First-principles data

Al1 N1, scandium-vacancy pair (Sc_Al–V_Al), charge 0, spin 3/2, about Cs symmetry, nucleus: Al with 4 N at 1.88 to 1.89 Å, 1.89 Å from the atom with the most spin, mean of 2 alike
functional: r²SCAN on HSE06 geometries
²⁷Al nuclear quadrupole coupling constant (NQCC): 3.01 MHz
Voronoi atomic spin population ρ: 0.002 electrons

corundum (Al2O3), calcium-copper pair (Ca_Al–Cu_i), charge +1, spin 1/2, about C1 symmetry, nucleus: Al with 6 O at 1.81 to 2.01 Å and 1 Cu at 2.23 Å, 2.23 Å from the atom with the most spin
functional: r²SCAN on HSE06 geometries
²⁷Al nuclear quadrupole coupling constant (NQCC): -2.23 MHz
Voronoi atomic spin population ρ: -0.003 electrons